Computed values

- Ag2HgSiSe4 in I-42m, No. 121: hybrid DFT (HSE06) theoretical smallest direct gap 1.00 eV
- Sc2Hf2N3 in C2/m, No. 12: r2SCAN+rVV10 elongation ratio of the Wulff shape 1.02, flatness of the equilibrium crystal habit 1.09, surface area fraction of the dominant form on the equilibrium crystal shape 61.4 %, mean surface energy of the equilibrium morphology 1.89 J/m², E_form (5 nm NP) -1.643 eV atom⁻¹, equilibrium morphology sphericity 0.84
- NaAlO2 in Pna21: r2SCAN+rVV10 volume per atom 12 Å³ per atom
- Ca3LaO4 in C2/m, No. 12: DFT (r2SCAN) incompressibility 116 GPa